Ca6Au5Ga (Immm) | r2SCAN | Drude plasma frequency 5.35 eV | rms Fermi velocity ⟨v_F²⟩^(1/2) 7.02 ×10⁵ m/s | ρ0λ product 12.9 ×10⁻¹⁶ Ω m² | ωp,min 4.62 eV | plasma frequency along the direction where it is highest 6.08 eV | product of resistivity and electron mean free path along the most favourable axis 10.1 ×10⁻¹⁶ Ω m²
Cs2CdNp3S8 (Cm) | HSE06 | theoretical band gap 2.3 eV
CeRh6Si4 (P-6m2, No. 187) | r2SCAN | D_calc 9.05 g/cm3
LiSb4F13 (I-4, No. 82) | r2SCAN | first-neighbor distance r(Sb–F) 1.96 Å | first-neighbor distance r(Li–F) 2.19 Å
Ni14RuGa (Amm2) | r2SCAN | number of electrons in occupied 4p states per Ga atom 2.6 | normalized first moment of the occupied Ga 4p projected density of states about EF -4.49 eV
CaPtAl4Ge2 (R-3m, No. 166) | r2SCAN | incompressibility 79 GPa
LaUO2I2 (P4mm, No. 99) | r²SCAN+rVV10 | electron effective mass m* 1.10 m_e
MnPd5P (P4/mmm, No. 123) | r2SCAN | first-neighbor distance r(Pd–P) 2.41 Å | first-neighbor distance r(Mn–Pd) 2.76 Å
Rb2TlMn2F7 (I4/mmm, No. 139) | r²SCAN+U | magnitude of ms(Mn) with SOC 4.24 μ_B
K3AgF6 (P2_1/c, No. 14) | r2SCAN | Weiss temperature -1.2 K
NaBaScSi2O7 (P2_1/m, No. 11) | r2SCAN | electron effective mass at 5° from c* 0.53 m_e | electron effective mass along b 0.61 m_e | electron m* at 5° relative to the a axis 0.62 m_e
Zr4N3S (P63/mmc) | r2SCAN | atomic volume 13 Å³/atom
LaAgZn2Al (Imm2, No. 44) | r2SCAN | abs. cross section per particle volume (small sphere in water, 400–700 nm) 25 μm²/μm³ | abs. cross section per particle volume (small sphere in water, 700–1350 nm) 5.2 μm²/μm³
HfZrC (C2/m, No. 12) | r2SCAN | average Bader charge of Hf 1.06 e | average Bader charge of Zr 1.27 e | average Bader charge of C -2.33 e
Sr3PdSn3 (C2/m, No. 12) | r2SCAN | incompressibility 44 GPa
Rb2Na4P6O18·6H2O (P-1, No. 2) | r2SCAN | electron effective mass at 14° from the normal to the ac plane 0.51 m_e | electron effective mass me* at 12° to [10−1] 0.52 m_e | electron effective mass me* at 26° to [101] 0.56 m_e
BaMgS2 (Pnma, No. 62) | r²SCAN+rVV10 | energy above the ground-state hull 19 meV atom⁻¹ | cohesive energy of the solid 4.60 eV per atom | D_calc 3.60 g/cm3
BaMg2In2 (P4/nmm) | r2SCAN | mean atoms-in-molecules (AIM) basin volume for Ba 31.0 Å^3 | mean atoms-in-molecules (AIM) basin volume for Mg 10.8 Å^3 | mean atoms-in-molecules (AIM) basin volume for In 48.4 Å^3
Sr4OBr6 (P6_3mc, No. 186) | r²SCAN+rVV10 | electron effective mass m* 0.32 m_e
alpha-germanium(II) telluride (R3m, No. 160) | r²SCAN+rVV10 | number of electrons in occupied 4s states per Ge atom 1.9 | centroid of the occupied Ge 4s PDOS (E_VBM = 0) -7.58 eV | number of electrons in occupied 4p states per Ge atom 2.2 | number of electrons in occupied 5s states per Te atom 1.8 | centroid of the occupied Te 5s PDOS (E_VBM = 0) -11.61 eV | number of electrons in occupied 5p states per Te atom 4.1
Ni2Pd4Cu3 (C2/m, No. 12) | r2SCAN | worst-axis ρ0λ 15.4 ×10⁻¹⁶ Ω m² | transport spin polarisation 36 %
Na2CuMnI6 (R3, No. 146) | r²SCAN+U+rVV10 | magnitude of CQ(Mn) 3.56 MHz | highest nuclear quadrupole resonance frequency of manganese 1.07 MHz
Mg2Cu2Ga3 (C2/m, No. 12) | r2SCAN | worst-axis ρ0λ 13.7 ×10⁻¹⁶ Ω m²
ScPt9Sn2 (P4/mmm, No. 123) | r2SCAN | shortest Pt–Pt distance 2.81 Å | first-neighbor distance r(Sc–Pt) 2.81 Å | first-neighbor distance r(Pt–Sn) 2.83 Å